r²SCAN run on monoclinic Hf3GeO8 (space group P2/m), neutral oxygen vacancy (site 4 of 4), periodic cell with 24 atoms finished: calculated maximum gap around the Fermi energy = 2.346 eV, calculated gap between the highest occupied and lowest unoccupied levels = 0.374 eV
PBEsol+SOC run on YMn2PN (space group Cmcm), (100) surface, 3.6 Å film (remark: doubtful: it includes the strain energy of another functional's geometry) finished: E_surf = 2.27 J m⁻²
PBEsol+DMFT run on monoclinic CuC4N2H4Cl2 (space group C2/m) finished: largest screened d-shell local moment in the paramagnetic phase = 0.758 μ_B, largest instantaneous d-shell moment m_inst = 0.886 μ_B
PBEsol run on (010)-oriented monoclinic Sr3Mg2Al4 surface (space group C2/m), slab thickness = 9.6 Å finished: mean nearest-neighbour distance = 2.937 Å, slab thickness between the outermost nuclei = 7.391 Å, minimum atomic pair distance r_min = 2.627 Å
r²SCAN run on orthorhombic Pd5PtGe3 (space group Amm2) finished: electronic density of states near the Fermi level (within about 0.4 eV) = 0.229 states/eV per atom, shear modulus (VRH average) = 48.10 GPa, VRH-averaged elastic modulus E = 132.1 GPa, ΔH_mix relative to Pt2Ge (P-62m) and Pd2Ge (P-62m) = -22.07 meV per atom, Poisson's ratio (Voigt–Reuss–Hill average) = 0.373, longitudinal wave velocity of the polycrystalline aggregate = 4.545 km/s
MACE-MPA-0 (machine-learned potential) run on orthorhombic Cd4Zn4Se7Te (space group Pmm2), neutral zinc interstitial, relative to the pure elements, supercell of 32 atoms finished: ΔEf = 1.85 eV
HSE06 run on monoclinic In8P6AsSb (space group Pm) finished: calculated maximum gap around the Fermi energy = 0.483 eV, calculated gap between the highest occupied and lowest unoccupied levels = 0.483 eV
r²SCAN run on (110)-oriented tetragonal Hf2PdCu surface (space group P4/mmm), slab thickness = 9.2 Å finished: electronic density of states near the Fermi level (within about 0.2 eV) = 1.044 states/eV per atom
HSE06 run on YSc2O4 (space group Cmcm), neutral O vacancy (next to 4 Sc), 42-atom cell finished: electronic density of states near the Fermi level (within about 0.4 eV) = 0.150 states/eV per atom
HSEsol run on tetragonal Ru2PtNiAl4 (space group P4mm), substitutional indium impurity at the ruthenium site (14-fold site), 1 out of 8 finished: electronic density of states near the Fermi level (within about 0.4 eV) = 0.212 states/eV per atom
HSE06 run on (110)-oriented orthorhombic NbW2Mo4 surface (space group Fmmm), slab thickness = 3.9 Å finished: E_vac − EF = 4.12 eV
PBEsol run on Y4N2STe2 (space group C2/m) finished: effective mass of electrons = 0.55 m₀